According to scalar-relativistic MP2, the isolated neutral K–Kr diatomic system (lowest electronic state found, head-on collision, by centre-of-mass energy) (remark: not checked against measurements) has a distance of closest approach at 1000 eV of 0.542 Å.

According to scalar-relativistic CCSD(T), the isolated neutral Ni–Zn diatomic system (lowest electronic state found, head-on collision, by centre-of-mass energy) (remark: not checked against measurements) has a distance of closest approach at 1 eV of 1.870 Å, a distance of closest approach at 3 eV of 1.698 Å, a distance of closest approach at 10 eV of 1.458 Å, a distance of closest approach at 30 eV of 1.233 Å, a distance of closest approach at 100 eV of 0.982 Å and a distance of closest approach at 300 eV of 0.763 Å.

At the scalar-relativistic LDA level, an isolated pair of neutral Na and Mo atoms (lowest electronic state found, head-on collision, by centre-of-mass energy) (remark: not checked against measurements) shows a distance of closest approach at 1000 eV of 0.4878 Å and a distance of closest approach at 3000 eV of 0.3194 Å.

According to scalar-relativistic MP2, the isolated neutral Cu–Rh diatomic system (lowest electronic state found, head-on collision, by centre-of-mass energy) (remark: not checked against measurements) has a distance of closest approach at 1 eV of 1.794 Å, a distance of closest approach at 3 eV of 1.675 Å, a distance of closest approach at 10 eV of 1.489 Å, a distance of closest approach at 30 eV of 1.288 Å, a distance of closest approach at 100 eV of 1.046 Å and a distance of closest approach at 300 eV of 0.822 Å.

According to scalar-relativistic PBE0, the isolated neutral K–Tl diatomic system (lowest electronic state found, head-on collision, by centre-of-mass energy) (remark: not checked against measurements; lacks spin-orbit coupling, which matters here) has a distance of closest approach at 1 eV of 2.450 Å, a distance of closest approach at 3 eV of 2.154 Å, a distance of closest approach at 10 eV of 1.800 Å, a distance of closest approach at 30 eV of 1.477 Å and a distance of closest approach at 100 eV of 1.146 Å.

At the scalar-relativistic PBE0 level, the isolated neutral Zr–Ru diatomic system (lowest electronic state found, head-on collision, by centre-of-mass energy) (remark: not checked against measurements) shows a distance of closest approach at 1 eV of 1.590 Å, a distance of closest approach at 3 eV of 1.551 Å, a distance of closest approach at 10 eV of 1.459 Å, a distance of closest approach at 30 eV of 1.315 Å, a distance of closest approach at 100 eV of 1.107 Å and a distance of closest approach at 300 eV of 0.901 Å.

According to scalar-relativistic CCSD(T), the isolated neutral V–Re diatomic system (lowest electronic state found, head-on collision, by centre-of-mass energy) (remark: not checked against measurements) has a distance of closest approach at 300 eV of 0.837 Å, a distance of closest approach at 1000 eV of 0.629 Å and a distance of closest approach at 3000 eV of 0.452 Å.

According to scalar-relativistic r²SCAN, an isolated pair of neutral He and Cr atoms (lowest electronic state found, head-on collision, by centre-of-mass energy) (remark: not checked against measurements) has a distance of closest approach at 1 eV of 1.640 Å, a distance of closest approach at 3 eV of 1.345 Å, a distance of closest approach at 10 eV of 1.057 Å, a distance of closest approach at 30 eV of 0.805 Å, a distance of closest approach at 100 eV of 0.545 Å and a distance of closest approach at 300 eV of 0.3664 Å.